{"formula": "MnAu2Al", "sg": "P4/mmm", "case": "neutral Mn on the Al site (Mn_Al), periodic cell with 32 atoms", "xc": "DFT-PBEsol", "remark": "not the ground state", "density of states N(E) averaged over approximately EF ± 0.4 eV [states/eV per atom]": 0.597, "spin polarization near the Fermi level [%]": -42.97, "M_tot per cell [μB]": 33.66, "largest atomic spin magnetic moment [μB]": 3.875}
{"formula": "HfTiInAl", "sg": "P4mm", "case": "substitutional Zr impurity at the Hf site (Zr_Hf), 1/8 substitution", "xc": "PET-OMat-S (machine-learned potential)", "ΔE_sub [eV]": -0.2}
{"formula": "HfWRuC", "sg": "P-6m2", "case": "neutral vacancy on the C sublattice (V_C), 32-atom supercell, elemental reference states", "xc": "DFT-PBEsol", "formation enthalpy [eV]": 1.9}
{"formula": "Na3InCl6", "sg": "R-3", "case": "substitutional Se impurity at the Cl site (Se_Cl), 1/18 substitution", "xc": "rMS-RPBEl", "theoretical largest energy gap near the Fermi level [eV]": 2.402, "theoretical energy gap between occupied and unoccupied states [eV]": 0.919}
{"formula": "Y2Rh3Si", "sg": "R-3m", "case": "neutral vacancy on the Y sublattice (V_Y), periodic cell with 24 atoms", "xc": "DFT-PBEsol", "density of states N(E) averaged over approximately EF ± 0.4 eV [states/eV per atom]": 0.542}
{"formula": "CaIrGaAl(11-20)", "sg": "R3m", "case": "slab thickness = 12.8 Å", "xc": "vdW-DF-cx", "density of states N(E) averaged over approximately EF ± 0.2 eV [states/eV per atom]": 0.458}
{"formula": "WZn6", "sg": "Fm-3m", "case": "substitutional Ag impurity at the Zn site (Ag_Zn), 1/24 substitution", "xc": "r²SCAN-L", "density of states N(E) averaged over approximately EF ± 0.4 eV [states/eV per atom]": 0.591}
{"formula": "LaIrAl", "sg": "P-62m", "xc": "vdW-DF-C09", "theoretical band gap Eg [eV]": 0.0}
{"formula": "alpha-boron", "sg": "R-3m", "case": "Pt on a lattice site (Pt_B) (7-fold site), 1/48 substitution", "xc": "DFT-HSE06", "remark": "doubtful: it includes the strain energy of another functional's geometry", "ΔE_sub [eV]": 3.1}
{"formula": "Sr2Pt6BP", "sg": "R-3m", "case": "neutral vacancy on the Sr sublattice (V_Sr), periodic cell with 30 atoms", "xc": "AM05", "density of states N(E) averaged over approximately EF ± 0.4 eV [states/eV per atom]": 0.345}
{"formula": "SrAuSbTe3(0 1 0)", "sg": "P21/m", "case": "slab thickness = 8.8 Å", "xc": "DFT-r2SCAN", "ionization potential [eV]": 4.7}
{"formula": "TaAsTe(1 0 0)", "sg": "Immm", "case": "slab thickness = 7.1 Å", "xc": "DFT-r2SCAN", "work function [eV]": 5.0}